| Crystal | Space group | Method | Energy of formation [eV per atom] |
|---|---|---|---|
| Co2Pd2Ni | #160 | PBEsol | 0.08 |
| Mg2Zn3Se4Te | #160 | SOGGA | -0.70 |